reaction Ru(dmbd)(CO)3* → Ru(dmbd)(CO)2* + CO* on Al-terminated RuAl(100) precovered with 22.3 Ru per nm², 1.61 nm² cell, dmbd: 2,3-dimethylbutadiene
functional: rev-vdW-DF2
remark: the search may have missed a lower arrangement of the layer
d(Ru–C) at the transition state for the bond being cleaved: 2.44 angstrom
magnitude of the imaginary frequency at the transition state in the rigid-slab approximation: 139 cm^-1
q$_{Bader}$(ads) at the TS: -0.94 e
ZPE correction to the forward barrier: -0.03 eV